Calculated properties

Compound & Symmetry & System & Functional & Remark & Largest atomic spin magnetic moment [Bohr magnetons] \\
\hline
SrRu$_2$O$_6$ & P-31m & Cl atom occupying an O lattice site, 1 of 18 replaced & r²SCAN & doubtful & 1.589 \\
CaGd$_2$O$_4$ & Fd-3m & - & GGA-PBEsol & - & 6.852 \\
BaVSn$_2$F$_8$(110) surface & P-1 & t$_{film}$ = 10.4 Å & HISS & - & 2.431 \\
Cs$_2$MnI$_6$ & Fm-3m & - & HSE & doubtful: the cell isn't fully relaxed & 3.972 \\